Simulation summary

r2SCAN+rVV10 with HSE06 band edges predicts that Mg replacing Al (Mg$_{\mathrm{Al}}$) in defect chalcopyrite ZnAl$_2$Te$_4$ (Wyckoff position 2b at (0, 0, 0.5), most favourable chemical potential limit for the defect) has a formation energy in the 0 charge state with the Fermi level at the valence band maximum of 1.29 eV and a formation energy in the -1 charge state with the Fermi level at the valence band maximum of 1.38 eV.